Simulation summary

gaseous SiH2Br2, name: dibromosilane by binary-encounter-Bethe (BEB) theory on G0W0 levels//ωB97X-D3(BJ) (remark: not checked against measurements) => σ_ion (total, electron impact, 12 eV) 0.397 Å², σ_ion (total, electron impact, 15 eV) 2.30 Å², σ_ion (total, electron impact, 20 eV) 5.56 Å², σ_ion (total, electron impact, 30 eV) 9.57 Å², σ_ion (total, electron impact, 50 eV) 12.1 Å², σ_ion (total, electron impact, 70 eV) 12.2 Å²
reaction CNH2* → NH2* + C* on Sc/Si-terminated ScSi(010) (axes c < a < b) by rev-vdW-DF2 (remark: not checked against measurements) => surface reaction energy ΔE, each adsorbate in its own cell -0.86 eV
Pd in place of one Si atom in the top plane of the Ni/Si-terminated NiSi(010) surface, axes b < a < c by r²SCAN+rVV10 on rescaled rev-vdW-DF2 geometries (remark: the same calculation in rev-vdW-DF2 missed its lab check on pure metals) => ΔE_sub (Pd from Pd(s), Si to Si(s)) 0.50 eV, energy of the impurity at this site relative to the same kind of site 5.0 Å deep (negative means more stable here) -1.07 eV
aminated monoclinic HfO2(001), with 3.8 bridging NH2 and 3.8 bridging OH per nm², reaction N-H* + AlMe3 → N-AlMe2* + CH4 (first ligand exchange), 1.06 nm² cell by HSE06-D3(BJ)//r²SCAN+rVV10 => post-reaction slab LUMO (vs. vacuum, any volatile product removed) -1.99 eV
Zn0.67Mg0.33O:Y with compensating cation vacancies, layered hexagonal with the layers fixed flat, cation-site fractions 12.5% Y and 6.25% vacant, stress-free, one quasi-random Zn23Mg16Y6O48 cell by DFT-LDA (remark: not checked against measurements) => lattice parameter a 3.472 Å, cell parameter c 4.371 Å
reaction Ir(C2H4)(Cp)* → Ir(Cp)* + C2H4* on Ir(111) by harmonic transition-state theory on optB88-vdW//rev-vdW-DF2 (remark: the same calculation in rev-vdW-DF2 missed its lab check on barriers; an adsorbate's ring lies on the surface, and has nearly left its metal; the barrier may be far too high, as the path may not begin at the reactant's lowest pose) => log10 k_fwd (s⁻¹) at 200 °C 3.7, log10 k_fwd (s⁻¹) at 300 °C 5.5, log10 k_fwd (s⁻¹) at 400 °C 6.7
amorphous Ga-Zn oxide (Ga:Zn = 2:1), Ga atom (bonded to 4 O; 3.06 Å from the defect) at interstitial H (charge -1; as H on metal; nearest metals Ga at 1.7 Å, Ga at 1.8 Å, Zn at 2.7 Å, Zn at 3.0 Å and Ga at 3.1 Å) by LAK on r²SCAN geometries (remark: such values missed their lab check; a learned potential made the glass; usually not the lowest form at this charge) => ⁷¹Ga quadrupole coupling constant (C_Q) 6.7 MHz
indium zinc oxide (amorphous, 5 In per 1 Zn), O atom (neighbours In at 2.10 Å (which has 5 O), In at 2.17 Å (6 O), In at 2.24 Å (6 O), In at 2.26 Å (6 O)), defect-free, quenched sample 4, 1 eV broadening, energy scale calibrated to ZnO's measured peak by LAK with a full core hole on r²SCAN geometries (remark: not checked against measurements; a learned potential made the glass) => O K-edge XANES peak height (absolute cross section, peak 1 of 4) 1.10 Mb, maximum cross-section σ_max of O K-edge absorption peak 2 of 4 0.58 Mb, σ_peak (O K-edge XAS, peak 3 of 4) 0.89 Mb, absolute height of the 4th of 4 oxygen K-edge XAS peaks 0.47 Mb
4H-SiC, oxygen-for-carbon substitution adjacent to a germanium-for-silicon substitution (O_{C}–Ge_{Si}), 4H polytype, charge +1, spin 1/2, on the hexagonal site of C and the quasi-cubic site of Si, about Cs symmetry, nucleus: C with 3 Si at 1.87 to 1.88 Å and 1 Ge at 1.93 Å, 1.93 Å from the atom with the most spin, mean of 2 alike by DD-PBE0 on HSE06 geometries => ¹³C Fermi contact term a 6.30 MHz, dipolar ¹³C hyperfine coupling constant T (A∥ = a_iso + 2T) 3.80 MHz, ∫(ρ↑ − ρ↓) dV over the atom's Voronoi cell 0.040 electrons
elementary step SiH3Cl* → SiH2Cl* + H* on the Si termination of Mo3Si(110) at 8.9 nm⁻² Cl precoverage, 1.35 nm² cell by optB88-vdW//rev-vdW-DF2 (remark: the same calculation in rev-vdW-DF2 missed its lab check on clean surfaces' barriers; the saddle has no imaginary mode on a rigid slab; the layer rearranges into a higher form than its reference, and a lower one may exist; DFT didn't follow the whole path; it binds differently on the clean surface) => change in transition-state energy from the clean surface, with both energies relative to the gas 2.19 eV
HfSiO4 (I41/amd), Al on Si's site next to Ti on Hf's site, charge +1, spin 1, about C1 symmetry, nucleus: O with 1 Al at 1.76 Å, 1 Ti at 1.95 Å and 1 Hf at 2.81 Å, 2.89 Å from the atom with the most spin by HSE => l = 1 component of the spin population in the atom's PAW sphere 0.537 electrons
Ta4N3 (I4/mmm), H trapped at a vacancy of N, the lowest of the inequivalent N sites, H next to 6 Ta, including the vacancy's formation, H taken from H2 gas, removed N referred to the pure element by r²SCAN (remark: not checked against measurements; a site further from the vacancy may bind it more) => solution energy without ZPE correction 1.82 eV, dissolution energy including zero-point vibrational energy 1.86 eV
ordered Hf0.5Zr0.5O2 (Pc), cobalt-for-hafnium substitution (Co_{Hf}), polar orthorhombic phase, Hf and Zr in alternate (001) planes, charge +1, spin 1, about C1 symmetry, nucleus: Co with 6 O at 1.85 to 1.95 Å, part of the defect and with the most spin by HSE (remark: not checked against measurements; a lower, rearranged state exists; the ground state is unsure) => cobalt-59 electric quadrupole coupling constant eQV_zz/h -121 MHz, quadrupolar asymmetry parameter ηQ 0.41
H diffusion along the coincidence interface of Ru(0001) with two sheets of graphene, matched at 13:16 surface cells, rotated by 13.9°, graphene strained by -1% and -1% by rev-vdW-DF2 (remark: the same calculation in r2SCAN missed its lab check; an idealized interface) => Q ∥ [2-1-10] (incl. any defect formation) 1.01 eV, Q ∥ [01-10] (incl. any defect formation) 1.01 eV, activation energy in the easiest direction minus the bulk value 0.52 eV, activation enthalpy of s·δ·Dgb relative to volume diffusion, lowest-energy direction 0.00 eV
reaction SiI* + H* → HI* + Si* on Si/Ti-terminated Ti5Si3(0001) by RPBE//rev-vdW-DF2 (remark: not checked against measurements; the program warned about an electronic state) => surface reaction energy ΔE, each adsorbate in its own cell 2.10 eV
Pca2_1 Hf0.5Zr0.5O2(111) ferroelectric capacitor with Pt(111) electrodes under short-circuit boundary conditions, 6 cation planes thick, ordered alloy, fcc Pt strained to fit the film, abrupt single-domain model, polarization counted from cubic fluorite, with 1/2 O removed for each outermost cation at its top interface, polarized away from the top interface by LDA on r²SCAN+rVV10 geometries (remark: the same calculation in HSE06 missed its lab check) => electron Schottky barrier height with polarization pointing away from the interface 1.77 eV, electron Schottky barrier height with polarization pointing toward the interface 1.98 eV, p-type Schottky barrier with polarisation pointing away from the interface 2.20 eV, depth of the valence-band maximum below the electrode Fermi level (P toward the interface) 1.99 eV